First-principles data

Crystal & Symmetry & Functional & Result \\
\hline
FrInTe & Cmcm & HSE06 & calculated band gap 0.00 eV \\
C$_2$H$_7$CeO$_8$S & P$\bar{1}$ & r2SCAN+rVV10 & bulk modulus 47 GPa \\
MoNi12Cu3 & P4/mmm & r²SCAN & net magnetic moment 0.00 μB per atom \\
FeAlCrO$_4$ & C2/c & r2SCAN+U & elastic constant (C11) 253 GPa; elastic constant (C12) 172 GPa; elastic constant (C13) 164 GPa; elastic constant (C22) 258 GPa; elastic constant (C23) 158 GPa; elastic constant (C33) 287 GPa \\
Sc4AuGa3 & Pmm2 & r²SCAN & states at the Fermi level 0.64 per eV per atom \\
Ba2EuCu3O7 & Pmmm & r²SCAN & resistivity times mean free path along worst axis 817 ×10⁻¹⁶ Ω m² \\
AgCuGeSe$_3$ & Cc & r²SCAN & bulk over shear modulus 2.85; longitudinal sound speed 3.91 km/s; transverse sound speed 1.91 km/s; mean sound speed 2.15 km/s; Debye temperature 223 K; minimum lattice thermal conductivity 0.52 W/(m K) \\
RbBePaSe$_4$ & P2$_1$/m & r2SCAN+rVV10 & energy above hull 29 meV/atom; cohesive energy 4.58 eV/atom; density 5.77 g/cm³; formation energy with spin-orbit coupling -1.391 eV/atom \\
AgTa$_2$F$_{12}$ & P$\bar{1}$ & r2SCAN+rVV10 shifted to the HSE06 gap & onset of direct absorption at 1 per μm 3.25 eV; calculated onset above band gap 0.04 eV; onset of direct absorption at 10 per μm 4.85 eV; direct absorption at 589 nm 0.00 per μm; efficiency of an ideal solar cell 0.5 μm thick by direct absorption 0.4 % \\
Zr2Pd & I4/mcm & r²SCAN & resistivity times mean free path along worst axis 18.4 ×10⁻¹⁶ Ω m² \\
Sr$_2$Pt$_3$Zn$_4$Sn & P$\bar{4}$m2 & r²SCAN & elastic constant (C11) 120 GPa; elastic constant (C12) 58.7 GPa; elastic constant (C13) 79.2 GPa; elastic constant (C33) 137 GPa; elastic constant (C44) 31.7 GPa; elastic constant (C66) 26.1 GPa \\
La$_2$Al$_3$Si & Pmm2 & r²SCAN & mean Bader charge (La) 1.37 e; mean Bader charge (Al) -0.14 e; mean Bader charge (Si) -2.32 e \\
Ba6Pd2S & P21/c & r²SCAN & electrons per atom (filled shells, Ba 5p) 6.0; band centre from the Fermi level (filled shells, Ba 5p) -14.43 eV; electrons per atom (filled shells, Pd 4d) 9.7; band centre from the Fermi level (filled shells, Pd 4d) -2.67 eV; electrons per atom (filled shells, S 3p) 5.5; band centre from the Fermi level (filled shells, S 3p) -3.78 eV \\
Cs$_2$As$_2$O$_5$ & P1 & r2SCAN with spin–orbit coupling & valence spin splitting 0.00 meV; conduction spin splitting 0.00 meV \\
SrAu6In2Al2 & C2/m & r²SCAN & nearest neighbours (Au–Al) 2.51 Å; nearest neighbours (Au–In) 2.88 Å; nearest neighbours (Sr–Au) 3.34 Å \\
Ba$_2$LaMg & P4mm & r²SCAN & volume 47.1 Å³ per atom \\